First-principles data

- SnZrS₄ (110) surface in Imma, 7.7 Å film: HSE03 computed bandgap energy 1.54 eV
- GaPt₃Sc₄ in R3̄m, Si_Ga, 1 in 4: DFT-r2SCAN density of states within about 0.4 eV of the Fermi energy 0.555 states/eV per atom
- RuOsK₂O₆ in R3̄m: PET-OMat-S (machine-learned potential) elastic modulus C44 86.40 GPa, highest Gamma-point phonon wavenumber of the calculated cell 648.2 cm^-1, Hill-averaged Poisson ratio 0.266, v_L (polycrystal) 6.471 km s⁻¹, polycrystalline transverse sound velocity 3.654 km s⁻¹, Debye temperature Θ_D from the average sound velocity 526.7 K
- Ag₃Pt (112̄0) surface in R3̄m, 8.4 Å film: r2SCAN+SOC work function φ 4.25 eV
- α-Na₃SbS₄, Va_Sb⁰, 32-atom cell, from the pure elements: DFT (LDA) (remark: doubtful: it includes the strain energy of another functional's geometry) E_form 5.76 eV
- SnMgYb in P31m, Va_Sn⁰ (next to 3 Mg and 6 Yb), 27-atom cell, from the pure elements: DFT-HSE06 (remark: doubtful: it includes the strain energy of another functional's geometry) E_form 3.02 eV
- PdNi₁₁Ta₂Ca₂ in I4/mmm: MACE-MPA-0 (machine-learned potential) polycrystalline transverse sound velocity 2.503 km s⁻¹, Debye temperature Θ_D from the average sound velocity 348.9 K
- MgTl2SiTe4 in I-42m, (100) surface, 12.5 Å film: DFT-r2SCAN ionization potential 5.68 eV